{"compound": "an O vacancy with added H near the interface of amorphous Al2O3 on bixbyite In2O3(001)", "system": "4.7 Å into the bixbyite In2O3 from interface 1", "method": "TASK", "remark": "one site in one model; a metastable level in HSE06; the passivant doesn't stay bonded at the defect; its depth differs with its charge; the same calculation in HSE06 missed its lab check", "+3/+2 thermodynamic transition level with respect to the VBM of bixbyite In2O3 [eV]": 2.31}